* Cu2SeS3 (space group Pm): r2SCAN elastic constant (C46) -1.0 GPa
* GaPTeSe3 (space group P1): r2SCAN+rVV10 elastic constant (C45) 0.3 GPa, elastic constant (C46) 3.2 GPa, elastic constant (C56) 0.8 GPa